With r2SCAN, we obtain for the RhAl(110)/O-terminated α-quartz SiO2(0001) coincidence interface with Ti substituted on Al sites (solute replacing the most open Al atom, one per 1.25 nm², 10:6 surface-cell coincidence, 0° rotation, strain on SiO2 0.9% and -1.1%) (remark: not checked against measurements; an idealized interface, with no sites tried inside the SiO2; the partner has distorted) a ΔE_seg from a substitutional site in bulk RhAl (negative = attractive) of -0.70 eV. Calculations on Ni_Al at the Σ3 (112)[1-10] STGB in CsCl-type RhAl (replacing the least crowded aluminum atom, one solute atom for every 0.87 nm²) with r2SCAN (remark: not checked against measurements) yield a ΔE_seg from a substitutional site in bulk RhAl (negative = attractive) of 0.55 eV.